[DFT-r2SCAN] CdHOBr in P63mc, under biaxial strain of +3% in the (0001) plane: lowest q = 0 optical phonon frequency ν_opt (minus sign if imaginary) = 36.64 cm^-1, mean high-frequency relative permittivity = 3.843, mean long-wavelength refractive index = 1.960, optical anisotropy Δn (ne − no) = -0.051
[PET-MAD-S 1.6 (machine-learned potential)] ordered In0.6Al0.4P0.6As0.4 in R3m (remark: without LO-TO splitting): highest optical phonon frequency at Γ = 432 cm^-1
[r²SCAN+rVV10] NbBrCl in P3m1: electronic density of states near the Fermi level (within about 0.2 eV) = 0.437 states/eV per atom, average vF = 5.407 10⁵ m/s
[optB88-vdW] PtAu2Al in I4/mcm (remark: doubtful: it includes the strain energy of another functional's geometry): E_f = -0.34 eV atom⁻¹
[DFT-PBEsol] AgSbS in C2/m, external pressure of 3 GPa (remark: without LO-TO splitting): highest optical phonon frequency at Γ = 264 cm^-1
[SOGGA] TiTaWAl in F-43m: bulk modulus B = 194 GPa
[DFT-PBEsol] Mo2Co3Pt in P-6m2: aggregate shear-wave velocity VS = 2.737 km/s, elastic-constant Debye temperature TD = 390.8 K
[DFT-HSE06] ZrAu in P4/nmm: electronic density of states near the Fermi level (within about 0.2 eV) = 0.430 states/eV per atom, average vF = 5.414 10⁵ m/s